Calculated properties

## A-site-ordered perovskite SrCu3Ti4O12
r2SCAN results
mean phonon frequency (Sr): 171 cm-1
mean phonon frequency (Cu): 203 cm-1
mean phonon frequency (Ti): 273 cm-1
mean phonon frequency (O): 429 cm-1

## Rh2UO6 (space group P42/mnm), holes
r2SCAN with spin–orbit coupling results
remark: The undoped crystal's own electrons and holes change the coefficient by 10 μV/K or more up to 10¹⁹ per cm³ at 600 K and up to 10²⁰ at 900 K, and the second set's often at heavier doping and lower temperature too. Those values hang on the gap, and on giving electrons and holes the same relaxation time. r2SCAN usually makes a gap too narrow. HSE06 gives these bands a gap of 1.95 eV
Seebeck coefficient at 300 K (doping 1e+18 per cm³): 692 μV/K
Seebeck coefficient at 300 K (doping 1e+19 per cm³): 494 μV/K
Seebeck coefficient at 300 K (doping 1e+20 per cm³): 300 μV/K
Seebeck coefficient at 300 K (doping 1e+21 per cm³): 131 μV/K

## MgZrO3 (space group R-3), at 300 K
r2SCAN results
lattice thermal conductivity within one 100 nm grain (a): 5.3 W/(m K)
lattice thermal conductivity within one 100 nm grain (b): 5.3 W/(m K)
lattice thermal conductivity within one 100 nm grain (c): 4.9 W/(m K)

## K2Be(C2O4)2 (space group Pnma)
r2SCAN results
vibrational free energy (50 K): 110 meV/atom
vibrational free energy (100 K): 108 meV/atom
vibrational free energy (200 K): 98 meV/atom
vibrational free energy (298 K): 82 meV/atom
vibrational free energy (600 K): 5 meV/atom
vibrational free energy (1000 K): -147 meV/atom